DFT results

ThFe$_{2}$Al$_{3}$ in Cmmm | DFT-r2SCAN | crystallographic density D$_{x}$: 6.87 g/cm3 | energy above the convex hull of competing phases: 52 meV per atom | cohesive energy: 4.66 eV atom⁻¹ | D(E$_{F}$): 0.40 per eV per atom
AlPO$_{4}$ in R3c | DFT-r2SCAN | crystallographic density D$_{x}$: 2.79 g/cm3 | energy above the convex hull of competing phases: 27 meV per atom | cohesive energy: 5.89 eV atom⁻¹; vs expt.: AlPO4 (phase not stated): density = 2.6 g/cm³ (298 K)
La$_{2}$Pd$_{2}$S$_{5}$ in P4$_{2}$/m | r²SCAN+rVV10 | crystallographic density D$_{x}$: 5.45 g/cm3 | energy above the convex hull of competing phases: 33 meV per atom | cohesive energy: 5.23 eV atom⁻¹
AgInO(AsO4) in P212121 | r²SCAN+rVV10 | crystallographic density D$_{x}$: 5.86 g/cm3 | energy above the convex hull of competing phases: 95 meV per atom | cohesive energy: 4.09 eV atom⁻¹
MoO(OH) in Pmn2$_{1}$ | r²SCAN+U | crystallographic density D$_{x}$: 5.66 g/cm3 | energy above the convex hull of competing phases: -48 meV per atom
LaCuTe2 in P21/c, no spin | DFT-r2SCAN | crystallographic density D$_{x}$: 6.70 g/cm3 | cohesive energy: 4.28 eV atom⁻¹
ZnGaPO in P3 | r²SCAN+rVV10 | crystallographic density D$_{x}$: 4.76 g/cm3 | energy above the convex hull of competing phases: 137 meV per atom | cohesive energy: 3.75 eV atom⁻¹ | D(E$_{F}$): 0.02 per eV per atom
TiCrPt$_{4}$ in Pmmm | DFT-PBEsol | crystallographic density D$_{x}$: 16.82 g/cm3 | energy above the convex hull of competing phases: 117 meV per atom | D(E$_{F}$): 0.66 per eV per atom